DFT results

formula & system & theory & remark & electron Schottky barrier height at the metal/oxide interface [eV] \\
\hline
a stack of monoclinic HfO2(010) between TiN(001) electrodes & interface 2 & r2SCAN & one small model of the interface; the same calculation in HSE06 failed its lab check & 0.79 \\
metal–insulator–metal stack of a-ZrO₂ between TiN(001) electrodes, with 5.2 more O atoms per nm² & interface ID: 2 & PBEsol & one small model of the interface; the same calculation in HSE06 failed its lab check & 1.40 \\
a stack of amorphous HfO2 between TaN(001) electrodes & interface 1 & LAK & one small model of the interface; the same calculation in HSE06 failed its lab check & 0.94 \\
metal–insulator–metal stack of a-SiO₂ between TaN(001) electrodes, with 4.0 more O atoms per nm² & interface ID: 2 & HSE06 & one small model of the interface; this method failed its lab check & 3.28 \\
a stack of amorphous HfO2 between Ru(0001) electrodes & interface 1 & PBEsol & one small model of the interface; the same calculation in HSE06 failed its lab check & 1.60 \\
a stack of orthorhombic Hf0.5Zr0.5O2 between TiN(111) electrodes with 5.6 more O per nm² & interface 2 & r2SCAN & one small model of the interface; the same calculation in HSE06 failed its lab check & 0.75 \\